Calculated properties

Cu7O4(TeO4)2(SO4)2 (P-1) was studied in r²SCAN, where its total spin magnetic moment with spin-orbit coupling equals 1.00 μB per formula unit.